DFT results

r2SCAN+U predicts that URb3Cl6 (P2_1/c, no. 14) has a formation enthalpy of -2.27 eV per atom.
r2SCAN+rVV10 predicts that RbNaTiBr6 (P312) has a formation enthalpy of -1.56 eV per atom.
DFT-r2SCAN predicts that Co7NiSi16 (Fm-3m) has a formation enthalpy of -0.41 eV per atom.
DFT-r2SCAN gives SnGa3La4 (Pmm2, no. 25) a formation enthalpy of -0.76 eV per atom.
DFT-r2SCAN predicts that Zn2Ti3O (P4_132, no. 213) has a formation enthalpy of -1.15 eV per atom.
r2SCAN+rVV10 gives Bi2KCs2Br9 (P-3m1, no. 164) a formation enthalpy of -1.38 eV per atom.
DFT-r2SCAN gives TcNa3F8 (Pm-3m, no. 221) a formation enthalpy of -2.67 eV per atom.
DFT-r2SCAN predicts that La3Pt8Sn3 (C2/m) has a formation enthalpy of -1.01 eV per atom.
DFT-r2SCAN gives IrRh2Se6 (C2/m, no. 12) a formation enthalpy of -0.47 eV per atom.
r2SCAN+U gives Cu2FeO2(BO3) (P21/c) a formation enthalpy of -1.57 eV per atom.
DFT-r2SCAN predicts that Cu4ZrSc2Si4 (Immm, no. 71) has a formation enthalpy of -0.65 eV per atom.
DFT-r2SCAN gives LiFr3F4 (C2/m, no. 12) a formation enthalpy of -2.85 eV per atom.
DFT-r2SCAN predicts that BaSr2Ga (I4/mmm) has a formation enthalpy of -0.21 eV per atom.
DFT-r2SCAN predicts that Pt2RhV (Amm2, no. 38) has a formation enthalpy of -0.48 eV per atom.
DFT-r2SCAN predicts that Na2CaMgF6 (P21/c) has a formation enthalpy of -3.58 eV per atom.
DFT-r2SCAN gives Pt3Rh2Mn (C2/c, no. 15) a formation enthalpy of -0.28 eV per atom.
DFT-r2SCAN predicts that Au6CuMg5 (Immm, no. 71) has a formation enthalpy of -0.52 eV per atom.
r2SCAN+rVV10 predicts that InFr5Cl6 (C2/m, no. 12) has a formation enthalpy of -1.99 eV per atom.
DFT-r2SCAN predicts that CaPd2GeSi (I4mm) has a formation enthalpy of -0.77 eV per atom.
DFT-r2SCAN gives Zn3(AsO4)2 (trizinc diarsenate) (P2_1/c, no. 14) a formation enthalpy of -1.53 eV per atom.
r2SCAN+rVV10 gives Rb2SnI2Br2 (I4/mmm) a formation enthalpy of -1.34 eV per atom.
r2SCAN+rVV10 gives UCsH2Br8 (P-1, no. 2) a formation enthalpy of -1.19 eV per atom.
DFT-r2SCAN predicts that PmNdO2Se (P3m1, no. 156) has a formation enthalpy of -3.32 eV per atom.
DFT-r2SCAN gives Ti2Nb3Zn2 (C2/m) a formation enthalpy of -0.08 eV per atom.